When Ni<sub>3</sub>S in C2/m is calculated with r2SCAN meta-GGA, the shear modulus is 50.6 GPa, the Young's modulus is 137 GPa, the Poisson ratio is 0.35, the density is 7.38 g/cm³, the hydrostatic bulk modulus is 150 GPa and the universal anisotropy index is 0.62.

We ran r2SCAN meta-GGA on RuCoHfSc in P4mm and found that its shear modulus is 84.5 GPa, its Young's modulus is 213 GPa, its Poisson ratio is 0.26, its density is 9.83 g/cm³, its hydrostatic bulk modulus is 148 GPa and its universal anisotropy index is 0.25.

We ran r2SCAN meta-GGA on In<sub>3</sub>Ir<sub>2</sub>Zr<sub>3</sub> in P-62m and found that its shear modulus is 62.4 GPa, its Young's modulus is 162 GPa, its Poisson ratio is 0.30, its density is 10.3 g/cm³, its hydrostatic bulk modulus is 135 GPa and its universal anisotropy index is 0.28.

We ran r2SCAN meta-GGA on Sc3Mg12Zr in P4/mmm and found that its shear modulus is 27.2 GPa, its Young's modulus is 68.7 GPa, its Poisson ratio is 0.26, its density is 2.38 g/cm³, its hydrostatic bulk modulus is 48.5 GPa and its universal anisotropy index is 7.2.

When PdCaTeO<sub>6</sub> in P-31c is calculated with r2SCAN meta-GGA, the shear modulus is 56.2 GPa, the Young's modulus is 145 GPa, the Poisson ratio is 0.29, the density is 5.28 g/cm³, the hydrostatic bulk modulus is 102 GPa and the universal anisotropy index is 0.66.

We ran r2SCAN meta-GGA on Ir<sub>5</sub>Rh in P4/mmm and found that its shear modulus is 227 GPa, its Young's modulus is 563 GPa, its Poisson ratio is 0.24, its density is 20.9 g/cm³, its hydrostatic bulk modulus is 363 GPa and its universal anisotropy index is 0.17.

When In<sub>2</sub>Au<sub>2</sub>Mg<sub>2</sub>Ca in R-3m is calculated with r2SCAN meta-GGA, the shear modulus is 25.6 GPa, the Young's modulus is 66.2 GPa, the Poisson ratio is 0.29, the density is 7.44 g/cm³, the hydrostatic bulk modulus is 42.6 GPa and the universal anisotropy index is 1.2.

We ran r2SCAN meta-GGA on PdCu2Zn5 in I4/mmm and found that its shear modulus is 35.0 GPa, its Young's modulus is 96.5 GPa, its Poisson ratio is 0.38, its density is 8.84 g/cm³, its hydrostatic bulk modulus is 133 GPa and its universal anisotropy index is 12.